Calculated properties

According to DFT-r2SCAN, hexagonal calcium zirconium oxide Ca2ZrO3 [P63/mmc] has an E_form of -3.04 eV per atom. According to r2SCAN+rVV10, trigonal zirconium niobium molybdenum sulfide ZrNbMoS5 [P3m1] has an E_form of -1.21 eV per atom. At the r2SCAN+rVV10 level, Na3SmSb2 [Ia-3] shows an E_form of -0.79 eV per atom. According to r2SCAN+rVV10, orthorhombic potassium strontium fluoride K3SrF5 [Cmc21] has an E_form of -3.39 eV per atom. According to r2SCAN+rVV10, triclinic copper hafnium tantalum telluride CuHfTaTe5 [P-1] has an E_form of -0.52 eV per atom. According to r2SCAN+rVV10, hexagonal indium aluminum tin oxide InAlSnO5 [P63mc] has an E_form of -2.22 eV per atom. According to DFT-r2SCAN, orthorhombic copper iridium oxide Cu2IrO5 [Cmmm] has an E_form of -0.67 eV per atom. At the r2SCAN+rVV10 level, monoclinic Zn2SnO6C [P2/m] shows an E_form of -1.66 eV per atom. At the DFT-PBEsol level, Heusler Co2ZrSn [Fm-3m] shows an E_form of -0.42 eV per atom. At the DFT-r2SCAN level, Sr3NiPd8 [R3m] shows an E_form of -0.49 eV per atom. At the r2SCAN+rVV10 level, orthorhombic Sn2Sb2O5 [Cmce] shows an E_form of -1.42 eV per atom. At the HSEsol level, tetragonal AgCs4Sb2Cl12 [P4/mmm] shows an E_form of -1.43 eV per atom. According to r2SCAN+rVV10, NiSe4 [P21] has an E_form of -0.17 eV per atom. At the r2SCAN+rVV10 level, monoclinic CrAlScFeTe6 [Cm] shows an E_form of -0.57 eV per atom. According to r2SCAN+rVV10, monoclinic copper indium oxide Cu3InO3 [P2/c] has an E_form of -0.95 eV per atom. According to DFT-r2SCAN, monoclinic strontium lanthanum tantalum oxide Sr2LaTaO6 [P21/c] has an E_form of -3.37 eV per atom. According to r2SCAN+rVV10, triclinic silver zinc platinum sulfide Ag2ZnPtS4 [P1] has an E_form of -0.40 eV per atom. According to DFT-HSE06, orthorhombic Ge2TcO6 [Pbcn] has an E_form of -1.61 eV per atom. At the DFT-r2SCAN level, hexagonal ruthenium boride Ru3B [P6322] shows an E_form of 0.17 eV per atom. According to DFT-r2SCAN, LiFeAu2Al2 [P-3m1] has an E_form of -0.35 eV per atom. At the r2SCAN+rVV10 level, CuMgAlTe3 [P2221] shows an E_form of -0.60 eV per atom. According to DFT-r2SCAN, monoclinic zinc aluminum oxide Zn2Al2O5 [P21] has an E_form of -2.54 eV per atom. At the r2SCAN+U level, Fe3V2O8 [P-1] shows an E_form of -2.02 eV per atom. Measurements on CaSeO4 (phase not stated) find a formation enthalpy of -265.25 kcal/mol (298 K). At the DFT-r2SCAN level, triclinic Ca3O12Se3 [P1] shows an E_form of -1.56 eV per atom. According to r2SCAN+rVV10, monoclinic MoCuTe2S6 [Pm] has an E_form of -0.28 eV per atom. At the r2SCAN+rVV10 level, monoclinic ZnSi2O5 [P21] shows an E_form of -2.70 eV per atom. At the r2SCAN+rVV10 level, monoclinic SnScSbS5 [C2/m] shows an E_form of -0.95 eV per atom. At the DFT-r2SCAN level, monoclinic ZnBaSbTe4 [C2/m] shows an E_form of -0.77 eV per atom. At the r2SCAN+rVV10 level, monoclinic Sn2GeO4 [P21/c] shows an E_form of -1.62 eV per atom. According to DFT-r2SCAN, orthorhombic AlGe2MoN5 [Cmc21] has an E_form of -0.60 eV per atom. At the DFT-r2SCAN level, cubic intermetallic TaV3Ru4 [Im-3m] shows an E_form of -0.31 eV per atom. At the r2SCAN+rVV10 level, Rb7Li5Cd3Mn2Fe2Se14 [Cm] shows an E_form of -1.15 eV per atom.